In the lab, W2N (face-centred cubic, Fm-3m) shows a formation enthalpy of -17.2 kcal/mol.
Task: estimate the DFT-LDA result for W₂N (No. 141).
Answer: E_form -0.38 eV per atom

Task: estimate the DFT-LDA result for WPtS₄ (No. 10).
Answer: E_form -0.62 eV per atom

Q: What does DFT (r2SCAN) give for ordered ZnS₀.₄Se₀.₄Te₀.₂ (No. 119) (remark: doubtful: it includes the strain energy of another functional's geometry)?
A: The E_form is -0.81 eV per atom.

Task: estimate the SevenNet-0 (machine-learned potential) result for InCrCN (No. 123).
Answer: E_form 0.61 eV per atom

Task: estimate the PET-OMat-S (machine-learned potential) result for YScN₂ (No. 123).
Answer: E_form -1.80 eV per atom

Q: What does DFT-LDA give for TiWNiCu (No. 99) (remark: doubtful: it includes the strain energy of another functional's geometry)?
A: The E_form is 0.00 eV per atom.

Task: estimate the rVV10 result for SnSiGe2 (P-4m2).
Answer: E_form 0.08 eV per atom

Q: What does MACE-MPA-0 (machine-learned potential) give for Si3C (R3m)?
A: The E_form is 0.24 eV per atom.

Task: estimate the DFT (PBEsol) result for SnPbZr2O6 (Pmm2) (remark: doubtful: it includes the strain energy of another functional's geometry).
Answer: E_form -2.52 eV per atom

Task: estimate the PBE+D3(BJ) result for Ga2SeS (P3m1).
Answer: E_form -0.64 eV per atom

Q: What does DFT (PBEsol) give for Ca₂CoAg (No. 123)?
A: The E_form is 0.13 eV per atom.

Task: estimate the WC result for HfWSiGe (Pmmm).
Answer: E_form -0.12 eV per atom